PBEsol predicts that BaSrCaB2O6 in Cm has an electron effective mass of 0.60 m0.
MS-B86bl predicts that CsLuSeTe in R3m has an electron effective mass of 0.46 m0.
mBJ predicts that MgSnPAs in Cc has an electron effective mass of 0.17 m0.
LDA predicts that CdB2O4 in Cccm has an electron effective mass of 0.51 m0.
r2SCAN+D3(BJ)-ATM predicts that BaHfBi₂O₈ in C2/m has an electron effective mass of 0.31 m0.
TASK gives PbBiF₅ in C2/c (remark: doubtful) an electron effective mass of 0.62 m0.
PBEsol gives MgLa₂HfO₆ in R3̄ an electron effective mass of 2.40 m0.
rev-vdW-DF2 gives PbCd4SeTe4 in R3m an electron effective mass of 0.20 m0.
TASK predicts that NaAsSe₂ in R3m has an electron effective mass of 0.20 m0.
r2SCAN+D3(BJ) gives LaYV₂O₈ in I4̄m2 an electron effective mass of 1.20 m0.
PBEsol predicts that ZnGa₂S₂Te₂ in P1 has an electron effective mass of 0.16 m0.
PBEsol predicts that CsRbAu2 in P4/mmm has an electron effective mass of 0.22 m0.
PBEsol gives Rb3SeO4F in P-43m an electron effective mass of 0.59 m0.
r2SCAN gives ordered Ca₂AsCl₀.₅I₀.₅ in R3̄m an electron effective mass of 0.46 m0.
mBJ gives MgZrRhAl in F4̄3m an electron effective mass of 0.75 m0.
r2SCAN gives LaTaSe₄ in Cmc2₁ (remark: doubtful) an electron effective mass of 0.41 m0.